{"compound": "rhombohedral germanium monotelluride", "system": "Au_i", "method": "r²SCAN+rVV10", "distance from the Au atom to its nearest neighbour, Ge (charge +1) [Å]": 2.51}